Simulation summary

Co2Ni4PdPt (No. 47), +1% [100] uniaxial strain by PBEsol -> volume 11.6 Å³/atom
N3Zr4 (No. 12) by HSE06 -> formation energy -1.65 eV/atom
MnNi2Mg3 (P4/mmm) by MACE-MPA-0 (machine-learned potential) (remark: not the ground state) -> formation energy 0.00 eV/atom
Ca2I6Mn (No. 162) by LDA -> net magnetic moment 0.56 μB/atom
Bi2WO6 (BWO) (No. 12), -3% [010] uniaxial strain by GW (G0W0@r2SCAN) -> calculated smallest direct gap 3.485 eV
BaLa2Se3 (No. 164) by OFR2 (remark: doubtful: the cell isn't fully relaxed) -> density of states within about 0.2 eV of the Fermi level 0.442 states/eV per atom
Bi2Cs4KRb (No. 174) by N12 (remark: doubtful: it includes the strain energy of another functional's geometry) -> energy relative to the P-6m2 order -0.783 meV/atom
Co2Mn4NiPd (No. 38) by PBEsol (remark: doubtful: the cells may differ in a second way, such as a distortion that only some of them made, so their differences needn't come from the stated change) -> net magnetic moment 2.25 μB/atom
Co7W (No. 225), cell parameters taken from WCu7 by r2SCAN -> density of states within about 0.2 eV of the Fermi level 0.842 states/eV per atom, spin polarisation near the Fermi level 14.75 %, largest spin moment on one atom 2.032 μB
B2CaSe6Sr2 (No. 12) by LDA -> mean electron effective mass 0.80 m_e
Cd5SSeTe3 (No. 160) by PBEsol -> volume 31.1 Å³/atom
Al3CuLiNiZr3 (No. 190), pressure: 3 GPa by vdW-DF2 -> calculated band gap 0.00 eV
AlIn3N5Sc (No. 44) by mTASK -> hole mass (harmonic mean over directions) 0.713 m_e
O8TiZr3 (No. 121), -0.8% isotropic strain within the (001) plane by GW (G0W0@r2SCAN) -> calculated band gap 5.45 eV
F6NaRhSr (No. 149), +0.8% isotropic strain within the (0001) plane by TASK (remark: doubtful) -> mean electron effective mass 6.40 m_e
CoSiTa (No. 216) by r2SCAN -> transverse speed of sound in a polycrystal 3.503 km/s, elastic Debye temperature 474.6 K